Calculated properties

LiV6O13 (C2/m) by r2SCAN+U → main component V_zz of the EFG tensor at Li 0.09 ×10²¹ V/m², Li quadrupolar asymmetry parameter η_Q 0.65, magnitude of e²qQ/h at the Li site 0.086 MHz, highest ν_NQR(Li) 0.046 MHz
tetragonal Pd₅AlSb (#123) by r2SCAN meta-GGA → average Bader charge of Pd -0.52 e, average Bader charge of Al 1.98 e, average Bader charge of Sb 0.62 e
tetragonal Mn₂Ni₉Zn (#123) by r2SCAN meta-GGA → mean atomic volume 11 Å³/atom
orthorhombic CsMoSbO₆ (#46) by r2SCAN meta-GGA → effective mass of electrons along the crystallographic c axis 3.0 m₀, electron effective mass m_e* along the b direction 5.8 m₀, electron effective mass along [100] 9.0 m₀